Na6O(SO4)2 (Fm-3m) | G₀W₀@r²SCAN, before the exciton | calculated G₀W₀ quasiparticle gap (excitonic effects neglected) 6.47 eV